Calculated properties

| Crystal | System | Method | Remark | Result |
|---|---|---|---|---|
| substitutional Hf at the Si site 1.4 Å below the Si-terminated (011) surface of MnP-type RhSi | b < a < c setting | rev-vdW-DF2 | this method missed its lab check on pure metals; a whole plane shifted sideways, so it may depend on the slab's size | substitutional formation energy E_form (Hf supplied by solid hafnium, Si removed to solid silicon) 0.98 eV |
| In in place of one Al atom 2.7 Å below the Al-terminated γ-TiAl(110) surface | indices of the four-atom cell | rev-vdW-DF2 | this method missed its lab check on pure metals | ΔE_sub (In from InH3(g) − 3/2 H2(g), Al to Al(s)) -1.53 eV; segregation energy E_seg with respect to the same type of site at a depth of 5.5 Å (negative if this site is favoured) -0.02 eV |